DFT results

r²SCAN+D3(BJ) gives an isolated sheet of ordered W0.5Mo0.5SeTe (Cm, no. 8) (N = 3 layers) an electron effective mass m* of 0.50 m_e.